When the CrTl2NaCl6 (11-20) surface (P-3m1) (10.3 Å film) is calculated with r2SCAN, the surface energy is 0.13 J/m2.

When the W6Ta5Hf (001) surface (Immm) (13.7 Å film) is calculated with PET-OMat-S (machine-learned potential), the surface energy is 2.78 J/m2.

When the (100) surface of ThZn4 (I4/mmm) (8.4 Å film) is calculated with r2SCAN+SOC, the surface energy is 1.45 J/m2.

When the CsClF6 (11-20) surface (R-3) (3.9 Å film) is calculated with r2SCAN, the surface energy is 0.11 J/m2.

We ran r2SCAN+rVV10 on the (11-20) surface of Na4AgI5 (R-3m) (8.9 Å film) and found that its surface energy is 0.30 J/m2.

When the (100) surface of In2AlAs2Sb (I-4m2) (8.6 Å film) is calculated with PET-OMat-S (machine-learned potential), the surface energy is 0.44 J/m2.

When the WTaN2 (110) surface (Cmc21) (12.2 Å film) is calculated with LDA (remark: doubtful: it includes the strain energy of another functional's geometry), the surface energy is 2.92 J/m2.

We ran r2SCAN on the Ga2Zn2SrBa2 (11-20) surface (R-3m) (4.5 Å film) and found that its surface energy is 0.56 J/m2.

When the ordered W0.5Mo0.5Ge0.5Si1.5 (010) surface (Cmcm) (7.9 Å film) is calculated with HSE06 (remark: doubtful: it includes the strain energy of another functional's geometry), the surface energy is 2.38 J/m2.

We ran r2SCAN+SOC on the ordered Hg0.5Zn0.5Se0.5Te0.5 (100) surface (Pmn21) (6.4 Å film) and found that its surface energy is 0.23 J/m2.

When the Ta2Si (100) surface (Pnma) (10.1 Å film) is calculated with r2SCAN, the surface energy is 3.38 J/m2.

When the ZnHgMgTe3 (010) surface (Cm) (4.5 Å film) is calculated with SevenNet-0 (machine-learned potential), the surface energy is 0.15 J/m2.

When the RhCaSb2 (11-20) surface (R3m) (6.4 Å film) is calculated with HSE06 (remark: doubtful: it includes the strain energy of another functional's geometry), the surface energy is 0.77 J/m2.

When the AgNiCaGe (101) surface (P4/nmm) (11.0 Å film) is calculated with HSE06 (remark: doubtful: it includes the strain energy of another functional's geometry), the surface energy is 0.55 J/m2.

We ran PBEsol on the Al2GaCa (001) surface (Pnma) (16.9 Å film) and found that its surface energy is 0.95 J/m2.

We ran r2SCAN on the La3B4 (100) surface (Immm) (7.9 Å film) and found that its surface energy is 1.46 J/m2.